First-principles data

Ag₂HgSnS₂Te₂ (Fmm2, no. 42) / HSE12+SOC / theoretical minimum direct band gap: 0.559 eV
wolframite-type ScTaO₄, under uniaxial strain of -3% in the [010] direction / HSE06 / theoretical minimum direct band gap: 5.774 eV / strain energy: 6.174 meV/atom / uniaxial stress σ (positive in tension): -5.673 GPa
AgCuTlInS₄ (I4̄, no. 82), lattice fixed to that of AgCuTlInSe₄ / HSE06 / theoretical minimum direct band gap: 0.396 eV
SnSi₃CGe₃ (Pmm2, no. 25) / HSE06 / theoretical minimum direct band gap: 0.607 eV / hole effective mass (harmonic mean over directions): 0.159 m_e